Computed values

Q: What does r2SCAN+rVV10 give for Fe2Ge8As3P5 in P1 (remark: doubtful: it includes the strain energy of another functional's geometry)?
A: The formation energy is -0.10 eV per atom.

Q: What does GGA-PBEsol give for La2YIn3Se5S in P1?
A: The formation energy is -1.32 eV per atom.

Q: What does GGA-PBEsol give for Ba4PtP in C2/c?
A: The formation energy is -0.65 eV per atom.

Task: estimate the r²SCAN result for Sc4HfZr3Ir4Co4 in P-43m (remark: doubtful: it includes the strain energy of another functional's geometry).
Answer: formation energy -0.78 eV per atom

Task: estimate the r²SCAN result for MgYSn2 intermetallic in I4/mmm.
Answer: formation energy -0.45 eV per atom

Q: What does r2SCAN-L give for MgRh6SiAs3 in P-6m2 (remark: doubtful: it includes the strain energy of another functional's geometry)?
A: The formation energy is -0.58 eV per atom.

Q: What does MACE-MPA-0 (machine-learned potential) give for Nb2CoIr in Pmn21 (remark: doubtful: it relaxed to a cell whose proportions differ from the given one's by over 8%)?
A: The formation energy is -0.28 eV per atom.

Q: What does rev-vdW-DF2 give for CuAg3Br2Cl6 in Cm?
A: The formation energy is -0.51 eV per atom.

Q: What does PET-MAD-S 1.6 (machine-learned potential) give for Ta5RhPt4 intermetallic in P4/mmm?
A: The formation energy is -0.63 eV per atom.

Task: estimate the HSE result for WNiP (tungsten nickel phosphide) in P-62m.
Answer: formation energy -0.38 eV per atom

Q: What does GGA-PBEsol give for orthorhombic perovskite LuCoO3?
A: The formation energy is -2.39 eV per atom.

Task: estimate the HSE result for Ca2BN2F in Pnma.
Answer: formation energy -1.93 eV per atom

Task: estimate the SCAN result for SrCaPtLi intermetallic in Cm (remark: doubtful: it includes the strain energy of another functional's geometry).
Answer: formation energy -0.61 eV per atom

Task: estimate the LDA result for Ba2CaScTi2O9 in P-3m1.
Answer: formation energy -3.43 eV per atom

Q: What does r²SCAN give for Ti3InN (titanium indium nitride) in C2/m?
A: The formation energy is -0.96 eV per atom.

Task: estimate the rev-vdW-DF2 result for InGaAl2O6 (indium gallium aluminum oxide) in C2/c (remark: doubtful: it includes the strain energy of another functional's geometry).
Answer: formation energy -2.48 eV per atom